* orthorhombic LiMnSiO4 (P2_12_12_1), element: Li: PBEsol with each end's own U, and no V mean voltage for removing all the Li, by PBEsol+U 5.58 V
* LiFePO4 (Pnma), element: Li: PBEsol with each end's own U, and no V mean voltage for removing all the Li, by PBEsol+U 3.78 V